Computed values

CrBO4 (I-4)
functional: WC
average volume per atom: 12.3 Å3/atom

Ga2Zn2Sr (P4/nmm, #129)
functional: DFT (PBEsol)
average volume per atom: 19.7 Å3/atom

Zr2TiLiO6 (I4/m, #87)
functional: SevenNet-0 (machine-learned potential)
remark: without LO-TO splitting
ω_max(Γ): 805 cm⁻¹

PtSbS (P213), at 2 GPa
functional: hybrid DFT (HSE06)
average volume per atom: 19.6 Å3/atom

Fe3Co (P2/m)
functional: RPA@PBEsol
remark: doubtful: it includes the strain energy of another functional's geometry
formation energy per atom: -0.07 eV per atom

MoBaAsO6 (P-31c, #163)
functional: OFR2
density of electronic states g(E) within roughly 0.4 eV on either side of the Fermi level: 0.107 states/eV per atom
spin polarization around the Fermi energy: 47.49 %
maximum local spin moment: 0.730 μB

Ag4TiSc (P4/mmm, #123)
functional: DFT-LDA
magnetic moment per atom: 0.07 μB per atom

1T-SnS2, +2.4% shear strain between [1-100] and [11-20]
functional: rev-vdW-DF2
CBM effective mass: 0.39 mₑ